DFT results

1. monoclinic intermetallic PdAu2 (C2/m), under uniaxial strain of -3.6% in the [010] direction, other dimensions fixed: r²SCAN (remark: doubtful) ΔE vs. the undeformed cell 14.12 meV atom⁻¹
2. trigonal magnesium gallium sulfide Mg2Ga2S5 (P-3m1), (0001) biaxial strain, ε = +2%: PET-OMat-S+D3(BJ) (machine-learned potential) ΔE vs. the undeformed cell 6.784 meV atom⁻¹, average of the two in-plane principal stresses (tension taken as positive) 2.659 GPa